PbSnW6 (Pm-3, No. 200) / MACE-MPA-0 (machine-learned potential) / volume per atom: 17.0 A^3/atom
ZrTa2Fe3 (P4/mmm), no spin / HSE06 / volume per atom: 14.7 A^3/atom